Simulation summary

crystal & space group & system & method & remark & result \\
\hline
monoclinic Ba2LaNbO6 & C2/m, #12 & - & PBEsol & doubtful & hole mass (harmonic mean over directions) 3.247 m_e \\
orthorhombic La2YScO6 & Amm2, #38 & at 15 GPa & LDA & doubtful & mean electron mass 2.25 electron masses \\
Sn2TiNbO6 & P4/mmm & - & PBEsol & - & density of states within about 0.2 eV of the Fermi level 0.268 states/eV per atom; spin polarisation near the Fermi level 4.92 % \\
HfS2 & Fd-3m & +2% biaxial strain in the (111) plane & PBE & - & volume 24.0 Å³ per atom \\
monoclinic TaRuS4 & P21/c, #14 & at 5 GPa & PBE & - & density of states within about 0.4 eV of the Fermi level 0.474 states/eV per atom \\
cubic PbZrO3 (lead(II) zirconate) & Pm-3m, #221 & at 5 GPa & revTPSS & - & Poisson's ratio (Hill average) 0.298; longitudinal speed of sound in a polycrystal 6.094 km/s; transverse speed of sound in a polycrystal 3.268 km/s; elastic Debye temperature 451.0 K \\
ScTiC2 & R-3m & +1% uniaxial strain along [0001] & PBEsol & - & mean transverse strain -0.290 % \\
orthorhombic CrNbS4 & Cmmm, #65 & under biaxial strain of -0.75% in the (001) plane & PET-OMat-S (machine-learned potential) & - & energy relative to the unstrained cell 1.109 meV/atom; mean in-plane stress, positive in tension -1.258 GPa \\